Formula & Symmetry & System & Functional & Remark & Result \\
\hline
alpha-quartz SiO2 & P3221 & Pb on Si's site, charge 0, atom: Si with 4 O at 1.60 to 1.62 Å, 3.3 Å from the defect & r2SCAN & - & net Bader charge on Si in the ground state 3.22 e; Bader charge difference Δq of Si (defective minus pristine crystal) -0.01 e \\
Si(100)-(2×1):H with H–Si–Si–H dimers & - & surface Si atom (bonded to H and Si, and to 2 C of the adsorbate; 2.4 Å above the adsorbate-free surface's top heavy atom) beside reacted InMe3 (split into CH3In (on Si) and 2 × CH3 (on Si)), coverage = 0.85/nm2 & r2SCAN on r2SCAN+rVV10 geometries & other products may be lower & Si Bader charge (ground state) 2.14 e; Si Bader charge (core-hole state, incl. hole charge) 0.93 e \\